Hf(NH2)Cp2Cl2 adsorbed on Hf/N-terminated HfN(100)
functional: rev-vdW-DF2
remark: an adsorbate's ring lies on the surface, and has nearly left its metal
nearest-neighbor distance from adsorbate Hf to surface Hf: 3.44 angstrom
smallest bond length between C of the adsorbate and Hf of the surface: 2.31 angstrom
smallest bond length between Cl of the adsorbate and Hf of the surface: 2.60 angstrom
smallest bond length between N of the adsorbate and Hf of the surface: 2.27 angstrom
longest hafnium-carbon bond length in the adsorbate: 2.60 angstrom
r<sub>max</sub>(C–C), adsorbate-internal bonds: 1.55 angstrom